Task: estimate the PBEsol + Landauer transport result for W substituting for Sc at the Σ5 (310)[001] symmetric tilt grain boundary in L12 Al3Sc (0.95 solute atoms per nm²) (remark: the same calculation in r2SCAN missed its lab check on pure metals' clean boundaries; may not be converged).
Answer: excess specific resistance relative to the clean boundary 0.080 fΩ m², specific resistance 1.84 fΩ m², mean electron reflection probability 51.6 % and Landauer G/A 0.2812 ×10¹⁵ S/m²

Q: What does r2SCAN + Landauer transport give for Ru at the Σ3 (110) twist grain boundary in bcc Mo (substituting for Mo, 2.37 solute atoms per nm²) (remark: this method missed its lab check on pure metals' clean boundaries; may not be converged)?
A: The excess specific resistance relative to the clean boundary is 0.009 fΩ m², the specific resistance is 0.769 fΩ m², the mean electron reflection probability is 47.1 % and the Landauer G/A is 0.6123 ×10¹⁵ S/m².

Task: estimate the PBEsol + Landauer transport result for Mo at the Σ3 (112)[1-10] symmetric tilt grain boundary in fcc Cu (substituting for Cu, 3.19 solute atoms per nm²) (remark: the same calculation in r2SCAN missed its lab check on pure metals' clean boundaries; what a magnetic solute adds depends strongly on the functional; the functionals differ on the solute's moment; may not be converged; its magnetic state is unsure).
Answer: excess specific resistance relative to the clean boundary 0.998 fΩ m², specific resistance 1.10 fΩ m², mean electron reflection probability 55.4 % and Landauer G/A 0.5030 ×10¹⁵ S/m²

Q: What does PBEsol + Landauer transport give for Ni at the Σ7 (0001) twist grain boundary in hcp Ru (substituting for Ru, 0.75 solute atoms per nm²) (remark: the same calculation in r2SCAN missed its lab check on pure metals' clean boundaries; may not be converged)?
A: The excess specific resistance relative to the clean boundary is -0.007 fΩ m², the specific resistance is 0.618 fΩ m², the mean electron reflection probability is 50.9 % and the Landauer G/A is 0.8231 ×10¹⁵ S/m².

Q: What does PBEsol+SOC + Landauer transport give for Zn at the Σ5 (310)[001] symmetric tilt grain boundary in bcc W (substituting for W, 3.15 solute atoms per nm²) (remark: the same calculation in r2SCAN missed its lab check on pure metals' clean boundaries; may not be converged)?
A: The excess specific resistance relative to the clean boundary is 0.52 fΩ m², the specific resistance is 1.76 fΩ m², the mean electron reflection probability is 58.7 % and the Landauer G/A is 0.3335 ×10¹⁵ S/m².